Simulation summary

crystal  case  theory  remark  result
gaseous GaMe3(PMe3)  name: trimethyl(trimethylphosphine)gallium  ωB97X-D3(BJ)  -  zero point energy (ZPE) 6.052 eV
Si-N cleavage reaction in silicon nitride wet etching by aqueous OH⁻ (model cluster Si(NHSiH₃)₂(NH₂)-NH₂)  with 3 extra explicit water molecules and 1 M etchant, via an associative route  DLPNO-CCSD(T)/CBS//B3LYP-D4 plus ωB97M-V/SMD solvation  this method missed its lab check; in ωB97M-V/SMD it lies below a neighboring minimum, so is no barrier from that side  free energy of the hydrogen-transfer transition state TS2 with respect to the isolated reactants at 25 °C 42.9 kJ mol⁻¹; free energy of the third transition state (Si-N bond breaking) with respect to the isolated reactants at 25 °C 17.0 kJ mol⁻¹
gaseous Ru(OH)3⁺  triplet, cation of: trihydroxoruthenium  ωB97X-D3(BJ)  -  Hirshfeld atomic charge of Ru 0.96 e; lowest charge on any coordinated OH group from Hirshfeld population analysis 0.00 e; most positive Hirshfeld (stockholder) charge on a coordinated OH group 0.02 e; Hirshfeld Nα − Nβ for the Ru atom 1.61; minimum hydroxo ligand spin population (Hirshfeld) 0.10; max. Hirshfeld spin on one OH ligand 0.14
surface-hydroxylated α-Al₂O₃(0001) with bridge-bonded OH at an areal density of 15.3 nm⁻²  band of the O-H stretch of hydrogen-bonded OH bonded to two Al and Mo (the higher in wavenumber of 2 such; one mode per cell) at the reacting site after the step O-H* + MoOCl4 → O-MoOCl3* + HCl, lateral cell size 1.4 nm²  r2SCAN+rVV10  such values missed their lab check in r2SCAN+rVV10; the product may have lower forms; rough for a hydrogen-bonded group  Morse-estimated fundamental ν01 3338 1/cm